{"compound": "NaAgGa2Te4", "space_group": "I-42m, #121", "method": "r²SCAN", "atomic volume [Å³/atom]": 32.2}